Simulation summary

Calculations on the v_Hf[0] defect in Al1 Ga3 Hf2 [Cmmm, #65] with r2SCAN with the RPA's correction yield a RPA-corrected hafnium vacancy formation energy of 2.30 eV.